DFT results

Calculations on an O atom (bonded to 1 In, 2 Ga and 1 Zn; 2.73 Å from the defect) at interstitial H (charge -1; as H on metal; nearest metals Ga at 1.6 Å, Zn at 2.4 Å, Ga at 3.3 Å, Zn at 3.4 Å and Zn at 3.5 Å) in low-density a-InGaZnO$_4$ model with ρ = 4.75 g·cm⁻³ with HSE06 on r2SCAN geometries (remark: such values missed their lab check; a learned potential made the glass; usually not the lowest form at this charge) yield a C_Q(¹⁷O) of 2.66 MHz.